| Formula | Case | Method | Remark | Result |
|---|---|---|---|---|
| interstitial H in amorphous In-Zn oxide (In:Zn = 2:1) | 32 sampled sites that can trap electrons, Fermi level at the conduction band minimum | HISS | a learned potential made the glass | share of sites whose stable charge is +1 100 % |
| H interstitial defect in a low-density amorphous InGaZnO4 network (5.53 g cm⁻³) | n = 32 electron-trap sites, EF = E_CBM | HISS | a learned potential made the glass | share of sites whose stable charge is +1 88 %; share of sites whose stable charge is -1 12 % |
| hydrogen interstitial (H_i) in amorphous In-Ga oxide with In:Ga = 2:1 | n = 32 electron-trap sites, EF = E_CBM | HISS | a learned potential made the glass | share of sites whose stable charge is +1 97 %; share of sites whose stable charge is -1 3 % |
| interstitial H in amorphous Ga2O3 | 32 sampled sites that can trap electrons, Fermi level at the conduction band minimum | DFT-r2SCAN | a learned potential made the glass | share of sites whose stable charge is +1 94 %; share of sites whose stable charge is -1 6 % |
| interstitial H in a non-crystalline In-Ga-Zn mixed oxide (In:Ga:Zn = 1:1:2 by moles of metal) | n = 32 electron-trap sites, EF = E_CBM | DFT-HSE06 | a learned potential made the glass | share of sites whose stable charge is +1 100 % |
| a-In2O3 with interstitial H | n = 28 electron-trap sites, EF = E_CBM | DD-PBE0 | a learned potential made the glass | share of sites whose stable charge is +1 100 % |
| O vacancy filled by one H in amorphous In-Ga-Zn oxide, In:Ga:Zn atomic ratio 1:4:1 | n = 24 electron-trap sites, EF = E_CBM | HISS | a learned potential made the glass; not checked against measurements | share of sites whose stable charge is +1 67 %; share of sites whose stable charge is -1 33 % |
| interstitial H in amorphous In-Ga oxide (In:Ga = 1:2) | 32 sampled sites that can trap electrons, Fermi level at the conduction band minimum | HISS | a learned potential made the glass | share of sites whose stable charge is +1 84 %; share of sites whose stable charge is -1 16 % |
| interstitial H in amorphous In-Ga-Zn oxide (In:Ga:Zn = 3:2:1) | 32 sampled sites that can trap electrons, Fermi level at the conduction band minimum | DD-PBE0 | a learned potential made the glass | share of sites whose stable charge is +1 97 %; share of sites whose stable charge is -1 3 % |
| interstitial H in a non-crystalline In-Ga-Zn mixed oxide (In:Ga:Zn = 1:1:4 by moles of metal) | n = 24 electron-trap sites, EF = E_CBM | DD-PBE0 | a learned potential made the glass | share of sites whose stable charge is +1 88 %; share of sites whose stable charge is -1 12 % |
| interstitial H in a non-crystalline In-Ga-Zn mixed oxide (In:Ga:Zn = 4:2:3 by moles of metal) | n = 24 electron-trap sites, EF = E_CBM | HISS | a learned potential made the glass | share of sites whose stable charge is +1 96 %; share of sites whose stable charge is -1 4 % |
| H at an O vacancy site in amorphous In Zn oxide with In and Zn in the atomic ratio 5:1 | n = 12 electron-trap sites, EF = E_CBM | DFT-r2SCAN | a learned potential made the glass; not checked against measurements | share of sites whose stable charge is +1 100 % |
| interstitial H in amorphous In-Ga-Zn oxide (In:Ga:Zn = 2:1:1) | 32 sampled sites that can trap electrons, Fermi level at the conduction band minimum | DFT-HSE06 | a learned potential made the glass | share of sites whose stable charge is +1 100 % |